Calculated properties

Ba2GaSb2 (Ibam); r2SCAN+rVV10; rigidity modulus: 16.1 GPa; Young's modulus: 41.9 GPa; Poisson ratio (ν): 0.30; mass density: 5.39 g/cm3; hydrostatic bulk modulus: 34.8 GPa; elastic anisotropy (universal index): 1.6